First-principles data

bare monoclinic ZrO2(-111), O atom (in C5HF6O2; bonded to C, and to Zr of the surface; one of 2 alike) of reacted hexafluoroacetylacetone (enol) (split into C5HF6O2 (on Zr) and H (on O)), coverage 0.75 per nm²
functional: HSE06 ΔSCF on r2SCAN+rVV10 geometries
remark: not checked against measurements; other products may be lower
core-level O 1s binding-energy shift (relative to O bonded to C in gaseous Hhfac): -1.51 eV